V2Rh3Ir3 (Pmmm)
functional: DFT (r2SCAN)
mean ε2 over 800–2500 nm (interband only, no Drude term): 66

CoSc6Se5 (C2/m)
functional: DFT (r2SCAN)
magnetization M: 0.0 μB per atom

Pd6AuZn5 (Immm)
functional: DFT (r2SCAN)
mean ε2 over 800–2500 nm (interband only, no Drude term): 22

AgZn3 (Imm2)
functional: DFT (r2SCAN)
real permittivity ε′ at 633 nm: -5.6
imaginary part of the dielectric function at 633 nm: 28

CsGaSe3 (P2_1/c)
functional: r2SCAN+rVV10
energy above the ground-state hull: 5 meV per atom
atomization energy per atom: 3.32 eV per atom
ρ_calc: 4.60 g/cm³

Hg2Mo5O16 (P2/c)
functional: hybrid DFT (HSE06)
calculated VBM–CBM gap: 3.2 eV

Sr2Au4GaSn3 (P-4m2)
functional: DFT (r2SCAN)
4d-projected local density of states at the Fermi level per eV per strontium atom: 0.39
5d-projected local density of states at the Fermi level per eV per gold atom: 0.11
4s-projected local density of states at the Fermi level per eV per gallium atom: 0.13
4p-projected local density of states at the Fermi level per eV per gallium atom: 0.44
5s-projected local density of states at the Fermi level per eV per tin atom: 0.056
5p-projected local density of states at the Fermi level per eV per tin atom: 0.51

CaNi2In2 (C2/m)
functional: DFT (r2SCAN)
unscreened Drude plasma energy: 4.30 eV
lowest unscreened intraband plasma energy over electric-field directions: 3.22 eV
lowest volume plasmon energy E_p: 11.76 eV
−ε′/ε″ (633 nm): 0.65
solar absorptance α_s (opaque): 36 %
T_vis of a 10 nm film: 36 %